{"compound": "ZnAlAsS", "space_group": "R3m, no. 160", "system": "(11-20) surface plane, slab thickness = 5.9 Å", "method": "N12", "electron affinity [eV]": 4.14}